Computed values

PBEsol + Boltzmann transport with a constant relaxation time run on RhSn2 (No. 140), cell and coordinates from the r²SCAN meta-GGA (remark: the same calculation in r2SCAN missed its lab check on Hall coefficients for a constant mean free path) finished: ordinary weak-field Hall coefficient at 295 K (negative if electron-like) (field along a) = 3.20 ×10⁻¹⁰ m³/C, ordinary weak-field Hall coefficient at 295 K (negative if electron-like) (field along c) = -1.66 ×10⁻¹⁰ m³/C, ordinary weak-field Hall coefficient at 295 K (negative if electron-like) (averaged over directions) = 1.58 ×10⁻¹⁰ m³/C
ωB97M-V//ωB97X-D3(BJ) run on gaseous MoF3Cl, name: chlorotrifluoromolybdenum (remark: not checked against measurements) finished: vertical ionization energy = 9.80 eV, adiabatic ionization energy = 9.41 eV, vertical electron affinity = 1.14 eV, adiabatic electron affinity = 2.52 eV, anion vertical detachment energy = 4.01 eV
LAK on r2SCAN geometries run on amorphous In-Ga-Zn-O (In:Ga:Zn = 3:1:2), O atom (bonded to 2 In and 1 Ga at 1.84 to 2.14 Å), defect-free, melt-quenched sample 2 (remark: such values missed their lab check; a learned potential made the glass) finished: quadrupole coupling C_Q of ¹⁷O = 4.80 MHz
LAK on r2SCAN geometries run on amorphous In2O3, O atom (bonded to 4 In; 3.00 Å from the defect) at interstitial H (charge +1; as a hydroxyl; nearest metals In at 2.7 Å, In at 2.7 Å, In at 2.8 Å, In at 3.1 Å and In at 3.3 Å) (remark: such values missed their lab check; a learned potential made the glass; includes a lasting rearrangement of the glass) finished: quadrupole coupling C_Q of ¹⁷O = -3.13 MHz
ωB97M-V/SMD//B3LYP-D4 with no outer waters run on [In(C2H2O2S)(H2O)4]+ in aqueous media, distorted octahedral, singlet, ligand bound by 1 carboxyl O and 1 thiol S; ligand, in any protonation state: thioglycolate finished: HOMO energy = -8.842 eV, LUMO energy (may be a diffuse state) = 0.059 eV, continuum solvation energy = -490.3 kJ/mol, dipole moment (about the center of mass) = 23.92 D
a collision-limit estimate on ωB97M(2)//PBE0-D3(BJ) run on the gas-phase reaction ReCp(CO)2(OH2) → ReCp(CO)(OH2) + CO (remark: not checked against measurements) finished: log10 of an upper bound on the high-pressure rate constant in s⁻¹ (200 °C) = -9.8, log10 of an upper bound on the high-pressure rate constant in s⁻¹ (300 °C) = -4.9, log10 of an upper bound on the high-pressure rate constant in s⁻¹ (400 °C) = -1.4
PBE0-D3(BJ)//ωB97X-D3(BJ) run on product complex of the gas-phase ligand exchange WF6 + Al(N(CH3)2)3 → W(N(CH3)2)F5 + Al(N(CH3)2)2F, singlet state (remark: not checked against measurements) finished: enthalpy at 298 K relative to the separated reactants = -147.1 kJ/mol
r2SCAN+rVV10//rev-vdW-DF2 run on reaction CH2CCHCCH2* + O* → CH2CCHCCH* + OH* on the Mo(111) surface (remark: not checked against measurements) finished: reaction energy (each species adsorbed separately) = 0.15 eV
ωB97M-V//ωB97X-D3(BJ) run on gaseous Co(SiCl3)⁺, rearranged, cation of: (trichlorosilyl)cobalt (remark: a ground state's spin is unsure) finished: ground-state spin multiplicity = 4
r2SCAN-D4//ωB97X-D3(BJ) run on gas-phase dissociative ionization e⁻ + Hdmap → CH2NMe2 + CH3CHOH⁺ + 2 e⁻, parent molecule: 1-dimethylamino-2-propanol finished: thermochemical threshold energy at 0 K = 9.80 eV
r2SCAN+rVV10//rev-vdW-DF2 run on reaction Mo((CH3)3CN)(N(CH3)2)* → Mo(N(CH3)2)* + (CH3)3CN* on Si-terminated Mo5Si3(110) (remark: the same calculation in rev-vdW-DF2 missed its lab check; a ligand is bound by another atom than usual; no saddle was found on the path) finished: energy of the proposed path's top above the adsorbed reactant = 0.48 eV
r2SCAN+rVV10 run on a 3-layer stack of MoS2 in AbA BcB CbC stacking, sites lettered from the bottom, anions in capitals finished: spacing between the facing atomic planes of layers 1 and 2 (from the bottom) = 3.099 Å, spacing between the facing atomic planes of layers 2 and 3 (from the bottom) = 3.119 Å